compound; system; functional; remark; ⁷¹Ga C_Q [MHz]; asymmetry parameter of the nuclear quadrupole interaction
amorphous InGaZnO4 of low density (4.75 g/cm³); Ga atom (bonded to 4 O at 1.81 to 1.91 Å) (the higher in coupling of 2 such), defect-free, quenched sample 2; r2SCAN; "such values missed their lab check; a learned potential made the glass"; 17.8; 0.72